C6H5NO3 (space group P21/m), at 2 GPa | rVV10 | mean electron mass: 1.84 m_e